one Ru atom replacing one Al atom 2.9 Å under the Al-terminated (100) face of NiAl | rev-vdW-DF2 | height of the ruthenium atom over the uppermost atoms of the pristine surface -2.73 angstrom | off-centre displacement of the ruthenium atom 0.12 angstrom | distance between Ru and the closest Al atom 2.53 angstrom | distance between Ru and the closest Ni atom 2.64 angstrom | net charge on ruthenium (Bader partitioning) -1.01 e | max. host atom displacement 0.32 angstrom